DFT results

HSE run on CdGa₄As₄S in #160, arsenic vacancy (VAs), site 3a at 0 0 0.05 (remark: further charges may be stable) finished: (3+/+) thermodynamic transition level above the valence band edge = 0.21 eV, (3+/+) thermodynamic transition level below the conduction band edge = 1.03 eV, (+/−) thermodynamic transition level above the valence band edge = 0.91 eV, (+/−) thermodynamic transition level below the conduction band edge = 0.33 eV
r2SCAN with HSE06 band edges run on BaPr2Sc2O7 in P42/mnm, Pr on Ba's site (remark: further charges may be stable; 4f levels left out) finished: (+/0) thermodynamic transition level above the valence band edge = 5.15 eV, (+/0) thermodynamic transition level below the conduction band edge = 0.03 eV
HSE run on Rb₃BiSe₃(210) slab in #198, terminated by Bi over Rb, from the bulk band edges finished: valence band maximum below the vacuum level = 4.56 eV
r²SCAN run on zinc-blende SiGe in F-43m, B on Si's site next to interstitial H, an ordered alloy (remark: B_Si–H_i(0) can rearrange into a lower defect; B_Si–H_i(-2) can rearrange into a lower defect; at or just beyond a band edge in HSE06) finished: (0/2−) thermodynamic transition level above the valence band edge = 0.89 eV
r2SCAN with HSE06 band edges run on 4H-germanium in #194, phosphorus at a substitutional site (PGe), site 4f at 1/3 2/3 0.16, in the growth that favours it most finished: formation energy in the +1 charge state with the Fermi level at the valence band maximum = 0.24 eV, formation energy in the 0 charge state with the Fermi level at the valence band maximum = 0.80 eV, formation energy in the -1 charge state with the Fermi level at the valence band maximum = 1.92 eV
r²SCAN run on LaRh₃Si₂ in #74, tantalum dissolved at low concentration (remark: it replaces Si) finished: solution energy at the solubility limit = 1.00 eV, volume change = 9.0 Å³ per solute atom
r²SCAN run on ZnSn₂O₅(001) slab in #63, terminated by ZnO over O, from the bulk band edges finished: EA = 4.25 eV
PBE0 run on monoclinic zirconium dioxide in #14, oxygen–zirconium divacancy (VO–VZr) (remark: the host may rearrange around v_O–v_Zr(+1); the host may rearrange around v_O–v_Zr(0)) finished: (+/0) thermodynamic transition level above the valence band edge = 1.92 eV
r2SCAN with HSE06 band edges run on α-Sr3(PO4)2 in R-3m, interstitial H finished: (+/−) thermodynamic transition level above the valence band edge = 4.79 eV, (+/−) thermodynamic transition level below the conduction band edge = 2.65 eV
RPA+ on r2SCAN's orbitals run on GeO2, Ge migration by the vacancy mechanism, rutile, charge -4 (remark: not checked against measurements) finished: migration barrier for the shortest hop (2.87 Å) = 2.06 eV
r²SCAN run on Zr₄Ni₂N in #227, neutral nickel vacancy (VNi), Ni-rich finished: defect formation energy (no ionic relaxation) = 2.25 eV
r²SCAN run on cadmium telluride in #216, V_{Cd}-mediated Ca_{Cd} diffusion, zinc-blende, -2 charge state finished: migration barrier in all three dimensions = 1.06 eV, maximum saddle-point energy of jumps in which the solute moves = 0.28 eV
HSE run on Lu2Ti4O11 in C2/c, Lu vacancy (remark: further charges may be stable) finished: (3+/2+) thermodynamic transition level above the valence band edge = 0.11 eV, (3+/2+) thermodynamic transition level below the conduction band edge = 4.70 eV, (2+/+) thermodynamic transition level above the valence band edge = 1.49 eV, (2+/+) thermodynamic transition level below the conduction band edge = 3.32 eV, (+/3−) thermodynamic transition level above the valence band edge = 1.75 eV, (+/3−) thermodynamic transition level below the conduction band edge = 3.05 eV
r2SCAN with HSE06 band edges run on Ca2TiSnSi2O10 in P-1, Sn vacancy finished: number of unpaired electrons in the +4 charge state = 0.00, number of unpaired electrons in the +3 charge state = 1, number of unpaired electrons in the +2 charge state = 0.00, number of unpaired electrons in the +1 charge state = 1, number of unpaired electrons in the 0 charge state = 0.00, number of unpaired electrons in the -1 charge state = 1
r²SCAN run on Sr₃MoO₆(112̄0) slab in #148, terminated by SrO (out of SrO₂) over SrO₂, 2 O, 2 Mo, 2 O, SrO₂, SrO₂ and 2 Sr, from the bulk band edges finished: valence band maximum below the vacuum level = 5.03 eV
r2SCAN with HSE06 band edges run on Na₂PtSe₂ in #36, calcium-for-sodium substitution (CaNa), site 4a at 0 0.06 0, in the growth that favours it most finished: defect formation energy at mid-gap = 0.80 eV
r²SCAN run on YMg₂Co(010) slab in #2, terminated by Y over MgCo finished: Co magnetic moment (topmost sites, within atomic spheres) = 1.28 μ_B
r2SCAN+U run on FeHfSbO6 in P42nm, (110) surface, ending in 3 O over Fe2Hf2Sb2O6 finished: Fe magnetic moment (topmost sites, within atomic spheres) = 3.86 μ_B
r2SCAN+rVV10 run on SmHoS₂Br₂ in #25 finished: min. interlayer contact length = 3.83 angstrom
r2SCAN+rVV10 with HSE06 band edges run on TiSnO₃ in #11, tin self-interstitial (Snᵢ) (remark: further charges may be stable) finished: number of unpaired electrons in the +4 charge state = 0.00, number of unpaired electrons in the +2 charge state = 0.00, number of unpaired electrons in the +1 charge state = 1, number of unpaired electrons in the 0 charge state = 0.00
HSE run on ordered Hf₀.₅Zr₀.₅O₂ in #7, defect pair of a tungsten-for-hafnium substitution and a hafnium vacancy (WHf–VHf), an ordered alloy (remark: W_Hf–v_Hf(-4) may not be converged; W_Hf–v_Hf can rearrange into a lower defect; a level of W_Hf–v_Hf may be missing) finished: defect magnetic moment μ in the q = -4 state = 2 μ_B
r²SCAN run on PrPt(110) slab in #63, terminated by Pr over Pt finished: outward displacement of the outermost Pr atoms relative to the slab centre = -0.16 angstrom
r2SCAN with HSE06 band edges run on karrooite (MgTi2O5) in Cmcm, F on O's site, site 4c at 0 0.78 0.25, in the growth that favours it most (remark: further charges may be stable) finished: formation energy in the +1 charge state with the Fermi level at the valence band maximum = -3.36 eV, formation energy in the 0 charge state with the Fermi level at the valence band maximum = 0.69 eV
r²SCAN run on ordered AuIn₀.₅Ga₀.₅(101̄) slab in #11, terminated by half a layer of Ga over Au finished: surface formation energy = 0.81 J m-2
r²SCAN run on Nb2VC2 in C2/m, (20-1) surface, ending in Nb over NbC2 finished: outward displacement of the outermost Nb atoms relative to the slab centre = -0.12 angstrom
r2SCAN with HSE06 band edges run on ordered AgGa₀.₅Al₀.₅O₂ in #164, aluminum vacancy (VAl), in equilibrium with the phases into which the crystal would decompose finished: defect formation energy at mid-gap = 4.65 eV
r2SCAN with HSE06 band edges run on ZnIn₂SnP₄ in #121, lithium-for-zinc substitution (LiZn) finished: (0/−) thermodynamic transition level above the valence band edge = 0.03 eV, (0/−) thermodynamic transition level below the conduction band edge = 1.42 eV
HSE run on SrCaZnP₂ in #36, phosphorus vacancy (VP), site 4a at 0 0.42 0.8 (remark: further charges may be stable) finished: (2+/+) thermodynamic transition level above the valence band edge = 0.22 eV, (2+/+) thermodynamic transition level below the conduction band edge = 0.79 eV
r²SCAN run on TCP(0001) slab in #166, terminated by Ca over 3 O, from the bulk band edges finished: valence band maximum below the vacuum level = 4.84 eV
HSE run on Ge2ON2 in Cmc21, C on O's site (remark: further charges may be stable) finished: (4+/3+) thermodynamic transition level above the valence band edge = 0.18 eV, (4+/3+) thermodynamic transition level below the conduction band edge = 4.25 eV, (3+/2+) thermodynamic transition level above the valence band edge = 0.38 eV, (3+/2+) thermodynamic transition level below the conduction band edge = 4.05 eV, (2+/0) thermodynamic transition level above the valence band edge = 1.26 eV, (2+/0) thermodynamic transition level below the conduction band edge = 3.18 eV
HSE run on MgBeSn₂As₄ in #82, aluminum-for-beryllium substitution (AlBe) finished: (+/0) thermodynamic transition level above the valence band edge = 1.26 eV, (+/0) thermodynamic transition level below the conduction band edge = 0.01 eV
r²SCAN run on YOF in R-3m, Sc migration by the vacancy mechanism, rhombohedral, on Y's site, paired with a vacancy of Y, charge -3 finished: energy barrier for migration within the (0 0 1) plane = 3.01 eV, maximum saddle-point energy of jumps in which the solute moves = 2.72 eV, upper limit on E_mig for 3D diffusion = 3.55 eV